Simulation summary

PBEsol ΔSCF on r2SCAN+rVV10 geometries gives a surface Cu atom (bonded to 9 Cu, and to Ru of the adsorbate; level with the adsorbate-free surface's top heavy atom) beside intact adsorbed RuCpEt(CO)2 on Cu(111) (clean surface) (surface coverage 1.14 nm⁻²) (remark: its lab check passed, but had no case like this) a Cu 2p3/2 binding energy (referenced to the Fermi level, calibrated to one measured line) of 932.64 eV and a Cu 2p3/2 core-level shift with respect to the substrate line of -0.18 eV.